First-principles data

The reaction O-AlMeCl* + OH → O-AlMe(OH)* + Cl (ligand's substitution by a radical; following O-H* + AlMe2Cl → O-AlMeCl* + CH4; the grafted Al is bonded to one O and one OH of the surface) on α-cristobalite SiO2(101) with 4.9 single silanols per nm² (1.63 nm² cell) was studied in r2SCAN+rVV10, where its length of the newly formed Al-O bond in the product equals 1.74 Å.